DFT results

[optB88-vdW//rev-vdW-DF2] reaction Ir(EtCp)(chd)* → Ir(cyclo[C(CHCH3)CHCHCHCH])(chd)* + H* on Ir(211) precovered with 7.7 O per nm², 1.82 nm² cell, chd: 1,3-cyclohexadiene (remark: the same calculation in rev-vdW-DF2 missed its lab check on clean surfaces' barriers; an adsorbate's ring lies on the surface, and has nearly left its metal; DFT didn't follow the whole path): forward barrier Ea,fwd, referenced to the adsorbed reactant = 0.80 eV
[rev-vdW-DF2] reaction HfH(cyclo[CCHCHCHCH])(Cp)* → HfH(cyclo[CCHCHCHCH])* + (Cp)* on Hf/N-terminated HfN(100) (remark: this method missed its lab check): forward barrier Ea,fwd, referenced to the adsorbed reactant = 0.93 eV
[r2SCAN+rVV10//rev-vdW-DF2] the reaction Ru(MeCp)2* → Ru(cyclo[C(CH2)CHCHCHCH])(MeCp)* + H* on Ru(0001) precovered with 10.1 H per nm², 1.59 nm² cell (remark: the same calculation in rev-vdW-DF2 missed its lab check on clean surfaces' barriers; the search may have missed a lower arrangement of the layer): forward barrier Ea,fwd, referenced to the adsorbed reactant = 0.52 eV, ETS(covered) − ETS(clean), both relative to the gas phase = 0.30 eV
[optB88-vdW//rev-vdW-DF2] loss of one Cl atom from adsorbed SiBrCl to the surface, forming SiBr* and Cl*, on Si-terminated Mo5Si3(110) (remark: the same calculation in rev-vdW-DF2 missed its lab check): forward barrier Ea,fwd, referenced to the adsorbed reactant = 0.78 eV
[RPBE//rev-vdW-DF2] reaction Rh(hfac)(CO)2* → Rh(CO)2* + hfac* on Rh(111) precovered with 15.9 Zn per nm², 1.57 nm² cell, hfac: hexafluoroacetylacetonate (remark: the reactant is unbound in this method, so this means little): forward barrier Ea,fwd, referenced to the adsorbed reactant = 0.54 eV
[optB88-vdW//rev-vdW-DF2] reaction Co(tmeda)Cl2* → Co(CH3N(CH3)CH2CHN(CH3)CH3)Cl2* + H* on Si-terminated CoSi2(111) precovered with 6.1 I per nm², 1.49 nm² cell, tmeda: tetramethylethylenediamine (remark: the same calculation in rev-vdW-DF2 missed its lab check on clean surfaces' barriers; an adsorbed state may be short-lived; the barrier may be too high, as the path starts above the reactants' lowest state; the layer rearranges into a higher form than its reference, and a lower one may exist; the search may have missed a lower arrangement of the layer): forward barrier Ea,fwd, referenced to the adsorbed reactant = 2.63 eV
[r2SCAN+rVV10//rev-vdW-DF2] (CH3)2NNH2* dissociation to CH3N(CH2)NH2* + H* on F/Mo(110) with 10.7 F atoms/nm², simulation cell of 1.12 nm² in the surface plane (remark: the same calculation in rev-vdW-DF2 missed its lab check on clean surfaces' barriers; the layer rearranges into a higher form than its reference, and a lower one may exist; the layer has a lower arrangement that the search missed; the barrier may be too high, as the path starts above the reactants' lowest state): forward barrier Ea,fwd, referenced to the adsorbed reactant = 0.77 eV
[rev-vdW-DF2] loss of one O atom from adsorbed HCHO to the surface, forming CH2* and O*, on Al-terminated NiAl(100) (remark: this method missed its lab check): forward barrier Ea,fwd, referenced to the adsorbed reactant = 0.71 eV, apparent activation energy relative to the gas-phase reactant = -2.01 eV
[rev-vdW-DF2] the reaction CH3NH* → CH2NH* + H* on Al-terminated Ni2Al3(10-11) (remark: this method missed its lab check; the barrier may be too low, as DFT didn't follow the whole path): forward barrier Ea,fwd, referenced to the adsorbed reactant = 1.34 eV
[r2SCAN+rVV10//rev-vdW-DF2] the reaction TiCl4* → TiCl3* + Cl* on Si-terminated C54-TiSi2(111) precovered with 3.7 N(CH3)2 per nm², 1.36 nm² cell (remark: the same calculation in rev-vdW-DF2 missed its lab check on clean surfaces' barriers; the surface itself rearranges; the layer rearranges into a higher form than its reference, and a lower one may exist): forward barrier Ea,fwd, referenced to the adsorbed reactant = 1.17 eV, apparent activation energy relative to the gas-phase reactant = 0.41 eV
[RPBE//rev-vdW-DF2] the reaction CCHCHCCHC* → CHCCHCHC* + C* on Mo/Si-terminated tetragonal MoSi2(110): forward barrier Ea,fwd, referenced to the adsorbed reactant = 1.91 eV
[optB88-vdW//rev-vdW-DF2] CCCHCCF* → CCCHCC* + F* on θ-CuAl2(101) (Al/Cu-terminated) (remark: the same calculation in rev-vdW-DF2 missed its lab check): forward barrier Ea,fwd, referenced to the adsorbed reactant = 0.41 eV
[r2SCAN+rVV10//rev-vdW-DF2] decomposition of chemisorbed or physisorbed CH2CCH to surface-bound CHCCH and H on Al/Ru-terminated RuAl(110) (remark: the same calculation in rev-vdW-DF2 missed its lab check; the slab's lower magnetic state isn't used): forward barrier Ea,fwd, referenced to the adsorbed reactant = 0.68 eV
[r2SCAN+rVV10//rev-vdW-DF2] reaction ScCp2Cl* → ScCp2* + Cl* on Al/Sc-terminated Al3Sc(111) precovered with 6.9 Cl per nm², simulation cell of 2.03 nm² in the surface plane (remark: the same calculation in rev-vdW-DF2 missed its lab check on clean surfaces' barriers; an adsorbed state may be short-lived; the barrier may be too high, as the path starts above the reactants' lowest state): forward barrier Ea,fwd, referenced to the adsorbed reactant = 0.74 eV
[optB88-vdW//rev-vdW-DF2] reaction CoCp2* → Co(cyclo[CCHCHCHCH])(Cp)* + H* on Co/Si-terminated CoSi(100) precovered with 3.8 I per nm², simulation cell of 1.56 nm² in the surface plane (remark: the same calculation in rev-vdW-DF2 missed its lab check on clean surfaces' barriers; the search may have missed a lower arrangement of the layer): forward barrier Ea,fwd, referenced to the adsorbed reactant = 0.37 eV, ETS(covered) − ETS(clean), both relative to the gas phase = -0.80 eV
[r2SCAN+rVV10//rev-vdW-DF2] SiH3N(C(CH3)(NCH3))(CH3)* → SiH2N(C(CH3)(NCH3))(CH3)* + H* over NiSi(010), Ni/Si termination, axes b < a < c (remark: the same calculation in rev-vdW-DF2 missed its lab check; it probably has a faster way to split): forward barrier Ea,fwd, referenced to the adsorbed reactant = 0.05 eV, apparent activation energy relative to the gas-phase reactant = -2.45 eV
[r2SCAN+rVV10//rev-vdW-DF2] reaction AlH3(N(CH3)3)* → AlH2(N(CH3)3)* + H* on Al/Co-terminated CoAl(110) precovered with 6.6 Cl per nm², simulation cell of 0.91 nm² in the surface plane (remark: the same calculation in rev-vdW-DF2 missed its lab check on clean surfaces' barriers; the layer rearranges into a higher form than its reference, and a lower one may exist; the energy of spin polarization is rev-vdW-DF2's; the slab's lower magnetic state isn't used): forward barrier Ea,fwd, referenced to the adsorbed reactant = 0.16 eV
[optB88-vdW//rev-vdW-DF2] surface step SiH3CH3* → SiH2CH3* + H* on the Ni termination of δ-Ni2Si(100) (cell axes b < a < c) covered beforehand with 2.9 CH2CHCH2 per nm², simulation cell of 1.05 nm² in the surface plane (remark: the same calculation in rev-vdW-DF2 missed its lab check on clean surfaces' barriers; the layer rearranges into a higher form than its reference, and a lower one may exist): forward barrier Ea,fwd, referenced to the adsorbed reactant = 0.02 eV, reverse activation barrier from the separately adsorbed products = 0.06 eV, apparent activation energy relative to the gas-phase reactant = -1.21 eV, ETS(covered) − ETS(clean), both relative to the gas phase = 0.25 eV